CrTiO4(SO4) (P1) was studied in r2SCAN meta-GGA, where its elastic stiffness C11 equals 57.6 GPa, its elastic stiffness C12 equals 18.2 GPa, its elastic stiffness C13 equals 28.3 GPa, its elastic stiffness C22 equals 51.6 GPa, its elastic stiffness C23 equals 28.0 GPa and its elastic stiffness C33 equals 49.5 GPa.
ZrNi₅Si₂ (No. 71) was studied in r2SCAN meta-GGA, where its elastic stiffness C11 equals 254 GPa, its elastic stiffness C12 equals 135 GPa, its elastic stiffness C13 equals 170 GPa, its elastic stiffness C22 equals 366 GPa, its elastic stiffness C23 equals 116 GPa and its elastic stiffness C33 equals 301 GPa.
Mn₅Sn(PO₄)₆ (No. 1) was studied in r2SCAN+U, where its elastic stiffness C45 equals 0.6 GPa, its elastic stiffness C46 equals 0.3 GPa and its elastic stiffness C56 equals -8.6 GPa.
Within r2SCAN+rVV10, Bi(NO₃)(SeO₃) (No. 15) is found to have an elastic stiffness C44 of 13.2 GPa, an elastic stiffness C55 of 22.4 GPa, an elastic stiffness C66 of 11.7 GPa, an elastic stiffness C15 of -8.7 GPa, an elastic stiffness C25 of -3.9 GPa and an elastic stiffness C35 of -19.9 GPa.
C₁₀H₅F₅Fe (No. 11) was studied in r2SCAN+rVV10 (remark: elastically unstable), where its elastic stiffness C11 equals 33.2 GPa, its elastic stiffness C12 equals 8.0 GPa, its elastic stiffness C13 equals 3.8 GPa, its elastic stiffness C22 equals 16.7 GPa, its elastic stiffness C23 equals 11.0 GPa and its elastic stiffness C33 equals 21.8 GPa.
FeGe (No. 62) was studied in r2SCAN meta-GGA, where its elastic stiffness C11 equals 201 GPa, its elastic stiffness C12 equals 118 GPa, its elastic stiffness C13 equals 66.9 GPa, its elastic stiffness C22 equals 169 GPa, its elastic stiffness C23 equals 101 GPa and its elastic stiffness C33 equals 238 GPa.
Within r2SCAN+rVV10, köttigite (Zn₃(AsO₄)₂·8H₂O) is found to have an elastic stiffness C46 of -1.2 GPa.
Rh7Bi4S4 (C2/m) was studied in r2SCAN meta-GGA, where its elastic stiffness C44 equals 18.0 GPa, its elastic stiffness C55 equals 48.2 GPa, its elastic stiffness C66 equals 27.5 GPa, its elastic stiffness C15 equals -8.1 GPa, its elastic stiffness C25 equals -4.7 GPa and its elastic stiffness C35 equals -19.0 GPa.
Within r2SCAN meta-GGA, ScGa₇N₈ (No. 8) is found to have an elastic stiffness C11 of 336 GPa, an elastic stiffness C12 of 110 GPa, an elastic stiffness C13 of 109 GPa, an elastic stiffness C22 of 322 GPa, an elastic stiffness C23 of 131 GPa and an elastic stiffness C33 of 326 GPa.
Ni₃PtSi₂ (No. 99) was studied in r2SCAN meta-GGA, where its elastic stiffness C11 equals 269 GPa, its elastic stiffness C12 equals 191 GPa, its elastic stiffness C13 equals 164 GPa, its elastic stiffness C33 equals 392 GPa, its elastic stiffness C44 equals 62.2 GPa and its elastic stiffness C66 equals 107 GPa.
Ni2P2Se3S3 (P1) was studied in r2SCAN+rVV10, where its elastic stiffness C11 equals 142 GPa, its elastic stiffness C12 equals 37.7 GPa, its elastic stiffness C13 equals 7.6 GPa, its elastic stiffness C22 equals 138 GPa, its elastic stiffness C23 equals 8.6 GPa and its elastic stiffness C33 equals 34.8 GPa.
Within r2SCAN+U, MnV2O6 (C2/m) is found to have an elastic stiffness C11 of 59.5 GPa, an elastic stiffness C12 of 10.7 GPa, an elastic stiffness C13 of 20.2 GPa, an elastic stiffness C22 of 177 GPa, an elastic stiffness C23 of 60.2 GPa and an elastic stiffness C33 of 92.8 GPa.